Simulation summary

Sr2OTe (P4/nmm) / HSE / theoretical lowest direct bandgap 1.98 eV / theoretical SOC-corrected band gap 1.90 eV
MgIn2Te4 (I-4) / r2SCANh / theoretical lowest direct bandgap 2.22 eV / theoretical SOC-corrected band gap 1.94 eV / crystallographic density D_x 5.03 g cm⁻³ / signed distance to the hull of all other phases (positive above) -12 meV per atom; vs measured: MgIn2Te4 (β-Cu2HgI4 type, I-42m): density 5.39 g/cm³
magnesium iron oxide (Mg3FeO4) (C2/m) / r2SCAN+U / theoretical lowest direct bandgap 2.48 eV
Ba5Sb2O2 (P4/mmm) / HSE / theoretical lowest direct bandgap 0.88 eV
Na2GeTeO6 (R3) / HSE / theoretical lowest direct bandgap 5.18 eV / theoretical SOC-corrected band gap 5.04 eV / crystallographic density D_x 4.72 g cm⁻³ / signed distance to the hull of all other phases (positive above) -39 meV per atom
magnesium cadmium zinc selenide (MgCdZn2Se4) (I-42m) / HSE / theoretical lowest direct bandgap 2.35 eV / crystallographic density D_x 4.78 g cm⁻³ / signed distance to the hull of all other phases (positive above) 15 meV per atom
cadmium beryllium telluride (CdBe2Te3) (Cmc2_1) / r2SCAN+rVV10 / theoretical lowest direct bandgap 2.45 eV
ZnSO4 (F-43m) / HSE / theoretical lowest direct bandgap 6.55 eV